First-principles data

| Formula | Symmetry | Method | Result |
|---|---|---|---|
| Zn3(BO3)2 | P-1, #2 | r2SCAN | electron mass (at 12° from [10−1]) 0.45 m_e; electron mass (across that direction) 0.46 m_e |
| NaBiSi2O6 | C2/c, #15 | r2SCAN | electron mass (at 25° from c) 0.64 m_e; electron mass (along b) 1.1 m_e; electron mass (at 9° from [101]) 2.3 m_e |
| Nd3AgSiSe7 | P63, #173 | r2SCAN+rVV10 | electron mass (in the ab plane) 1.1 m_e; electron mass (along c) 0.60 m_e |
| RbPuVCl6 | P-31c, #163 | r2SCAN+U+rVV10 | electron mass (in the ab plane) 47 m_e |